DFT results

Calculations on ordered Hg0.5Zn0.5Te0.5S0.5 (01-12) (R3m, no. 160) with r2SCAN yield a surface energy per unit area of 0.07 J m-2.